Q: What does Boltzmann equation in r²SCAN+rVV10 give for Cd4 Se1 Te3 (space group P-43m)?
A: The share of the lattice thermal conductivity that is tunnelling between modes at 300 K by the Boltzmann equation in r2SCAN is 4.01 %, the ratio of the best direction's lattice thermal conductivity to the worst's at 300 K by the Boltzmann equation in r2SCAN is 1.00, the lattice thermal conductivity in its worst direction at 300 K by the Boltzmann equation in r2SCAN is 3.36 W/(m K), the mean width of the phonons, as a share of their frequency, at 300 K by the Boltzmann equation in r2SCAN is 3.09 % and the mean lattice thermal conductivity at 300 K by the Boltzmann equation in r2SCAN is 3.36 W/(m K).

Task: estimate the r²SCAN, with independent particles result for K3 Pb4 Pt4 (space group I-43m).
Answer: film's extinction coefficient k at 248 nm 1.58 and film's refractive index n at 248 nm 1.41